Simulation summary

[HSE06+D3(BJ)] AlInSe2Te (Cm) (remark: doubtful: it includes the strain energy of another functional's geometry): formation energy = -0.61 eV/atom
[DFT (PBEsol)] ordered Cd0.4Hg0.6Se (R3m): formation energy = -0.34 eV/atom